Within PBEsol, Y4Co4InGa (P4/m, #83) is found to have a ΔH_f of -0.3 eV/atom. Within PBEsol, a (0001)-oriented Pt2Te surface (P63/mmc, #194) (d_slab = 17.4 Å) is found to have a workfunction of 5.1 eV. Within r2SCAN+rVV10, MgSc2Au (P4/mmm, #123) is found to have a density of electronic states g(E) within roughly 0.4 eV on either side of the Fermi level of 0.582 states/eV per atom. Within WC, beta-cristobalite silica (I-42d, #122) is found to have a bulk elastic modulus of 28 GPa. As measured, SiO2 (amorphous) has a bulk modulus of 36.5 GPa (isothermal). Within GAM, SrMgZn2Si2 (C2/m, #12) is found to have a density of electronic states g(E) within roughly 0.4 eV on either side of the Fermi level of 0.220 states/eV per atom. Si_As (4-fold site) in Ca2AgCu4As3 (C222, #21) (1/9 substitution) was studied in r2SCAN+SOC (remark: doubtful: it includes the strain energy of another functional's geometry), where its substitutional energy equals 0.5 eV. Pb6SSe5 (C2/m, #12) was studied in r²SCAN (remark: doubtful), where its direction-averaged hole mass m_h (harmonic mean) equals 0.140 mₑ. Within r²SCAN, Co_Mn in MnGaGe (P4/nmm, #129) (1/8 substitution) is found to have a density of electronic states g(E) within roughly 0.4 eV on either side of the Fermi level of 0.435 states/eV per atom, a spin polarisation of the electronic states near the Fermi level of -24.70 %, a net μ_spin per cell of 23.82 μB and a maximum local spin moment of 3.430 μB. a (10-10)-oriented thallium cobalt trichloride surface (P63/mmc, #194) (d_slab = 11.7 Å) was studied in PBEsol, where its magnetic moment per atom equals 0.6 Bohr magnetons per atom. Within PBEsol, a (110)-oriented La8Ag2Al surface (C2/m, #12) (d_slab = 4.9 Å) is found to have a density of electronic states g(E) within roughly 0.2 eV on either side of the Fermi level of 1.709 states/eV per atom. Y_Zr in zirconium diboride (P-3m1, #164) (1/18 substitution) was studied in r²SCAN, where its density of electronic states g(E) within roughly 0.4 eV on either side of the Fermi level equals 0.076 states/eV per atom. Within PBEsol, Ba3NiO4 (R-3c, #167) is found to have an a of 7.738 Å and a unit cell dimension c of 16.50 Å.